First-principles data

Q: What does r2SCAN+rVV10 with the gap of HSE06, with independent particles give for Fe2RuTe3Se3 (P212121, no. 19)?
A: The optical constant k of the film at 365 nm is 2.15 and the real part of the film's complex refractive index at 365 nm is 4.35.

Task: estimate the r2SCAN, with independent particles result for FeCo3Ga4 (P4/mmm, no. 123).
Answer: optical constant k of the film at 365 nm 1.96 and real part of the film's complex refractive index at 365 nm 2.50